DFT results

LAK + Boltzmann transport with a constant mean free path run on KNb4O5F [P4/mmm], r2SCAN structure (remark: the same calculation in r2SCAN missed its lab check; so anisotropic that a polycrystal's value can lie far from the mean) finished: apparent carrier density 1/(e·abs(⟨RH⟩)) at 295 K = 2.38 ×10²² cm⁻³, 295 K Hall mobility per nm of MFP = 0.676 cm²/Vs
r2SCAN + Boltzmann transport with a constant mean free path run on ScNi [Pm-3m], crystal structure from r2SCAN (remark: this method missed its lab check) finished: apparent carrier density 1/(e·abs(⟨RH⟩)) at 295 K = 15.0 ×10²² cm⁻³, 295 K Hall mobility per nm of MFP = 0.577 cm²/Vs
LAK + Boltzmann transport with a constant mean free path run on HfRhSi [Pnma], structure optimized with r2SCAN, axes chosen so that c > a > b (remark: the same calculation in r2SCAN missed its lab check) finished: apparent carrier density 1/(e·abs(⟨RH⟩)) at 295 K = 9.05 ×10²² cm⁻³, 295 K Hall mobility per nm of MFP = 0.414 cm²/Vs
r2SCAN + spin-orbit coupling + Boltzmann transport with a constant mean free path run on ZrGe₂ (zirconium digermanide) [Cmcm], r²SCAN geometry, c < a < b setting (remark: the same calculation in r2SCAN missed its lab check; so anisotropic that a polycrystal's value can lie far from the mean) finished: apparent carrier density 1/(e·abs(⟨RH⟩)) at 295 K = 0.269 ×10²² cm⁻³, 295 K Hall mobility per nm of MFP = 9.17 cm²/Vs
PBEsol + Boltzmann transport with a constant mean free path run on K₄Au₇Ge₂ [R-3m], crystal structure from r2SCAN (remark: the same calculation in r2SCAN missed its lab check) finished: apparent carrier density 1/(e·abs(⟨RH⟩)) at 295 K = 0.634 ×10²² cm⁻³, 295 K Hall mobility per nm of MFP = 2.40 cm²/Vs
HSE06 + Boltzmann transport with a constant mean free path run on YAl2Si2 [P-3m1], r2SCAN structure (remark: the same calculation in r2SCAN missed its lab check; so anisotropic that a polycrystal's value can lie far from the mean) finished: apparent carrier density 1/(e·abs(⟨RH⟩)) at 295 K = 0.980 ×10²² cm⁻³, 295 K Hall mobility per nm of MFP = 3.59 cm²/Vs
PBEsol + Boltzmann transport with a constant mean free path run on Ni2P [P-62m], r2SCAN structure (remark: the same calculation in r2SCAN missed its lab check) finished: apparent carrier density 1/(e·abs(⟨RH⟩)) at 295 K = 4.14 ×10²² cm⁻³, 295 K Hall mobility per nm of MFP = 1.32 cm²/Vs
PBEsol + Boltzmann transport with a constant mean free path run on BaAs₃ [C2/m], crystal structure from r²SCAN, lattice constants ordered c < b < a (remark: the same calculation in r2SCAN missed its lab check; without dispersion, so weakly bound layers or chains may lie too far apart; it has a gap, or nearly one, in some functional, so may be no metal; so anisotropic that a polycrystal's value can lie far from the mean) finished: apparent carrier density 1/(e·abs(⟨RH⟩)) at 295 K = 0.177 ×10²² cm⁻³, 295 K Hall mobility per nm of MFP = 2.59 cm²/Vs
PBEsol + Boltzmann transport with a constant mean free path run on Sr2Cu6P5 [I4/mmm], r2SCAN structure (remark: the same calculation in r2SCAN missed its lab check) finished: apparent carrier density 1/(e·abs(⟨RH⟩)) at 295 K = 0.799 ×10²² cm⁻³, 295 K Hall mobility per nm of MFP = 2.84 cm²/Vs
PBEsol + Boltzmann transport with a constant mean free path run on CaAg [Cmcm], r²SCAN geometry, a < c < b setting (remark: the same calculation in r2SCAN missed its lab check) finished: apparent carrier density 1/(e·abs(⟨RH⟩)) at 295 K = 10.7 ×10²² cm⁻³, 295 K Hall mobility per nm of MFP = 0.418 cm²/Vs
HSE06 + Boltzmann transport with a constant mean free path run on cubic perovskite BaNbO₃, crystal structure from r2SCAN (remark: the same calculation in r2SCAN missed its lab check) finished: apparent carrier density 1/(e·abs(⟨RH⟩)) at 295 K = 1.93 ×10²² cm⁻³, 295 K Hall mobility per nm of MFP = 2.12 cm²/Vs
HSE06 + Boltzmann transport with a constant mean free path run on Sc₂Ni [Fd-3m], crystal structure from r2SCAN (remark: the same calculation in r2SCAN missed its lab check) finished: apparent carrier density 1/(e·abs(⟨RH⟩)) at 295 K = 3.10 ×10²² cm⁻³, 295 K Hall mobility per nm of MFP = 0.779 cm²/Vs